Calculated properties

Al6Co2Ni3Pt, thin film exposing the (100) face, film thickness ca. 12 Å, Miller indices {102} in the underlying tetragonal lattice, Cu substitution at the outermost Co positions
functional: HSE12
density of electronic states g(E) within roughly 0.2 eV on either side of the Fermi level: 0.226 states/eV per atom
spin polarization near the Fermi level: 14.27 %
highest spin magnetic moment among all atomic sites: 1.496 μB

(010) orthorhombic MgTe2 surface (space group Pnnm, no. 58), d_slab = 17.6 Å
functional: HSE
ionization potential (IP): 5.19 eV